Crystal	Symmetry	Functional	Computed bandgap [eV]
Y4BSeS2	Cmmm	GGA-PBEsol	0.00